| formula | space group | theory | permittivity at 633 nm (ε1) | permittivity at 633 nm (ε2) |
|---|---|---|---|---|
| InCo$_{4}$Sc$_{5}$ | P4/mmm | r2SCAN | 7.5 | 15 |